ScInGa2O6 in R3 / SevenNet-0 (machine-learned potential) / bulk modulus B: 180 GPa
Ti$_3$Co$_2$NiSi$_3$ in Amm2 / PET-OMat-S (machine-learned potential) / bulk modulus B: 174 GPa
Ge$_4$SnSiN$_8$ in Pm / PET-OMAD-S (machine-learned potential) / bulk modulus B: 142 GPa
BaCaPb$_2$Ti$_4$O$_{12}$ in Amm2 / DFT-PBE / bulk modulus B: 66 GPa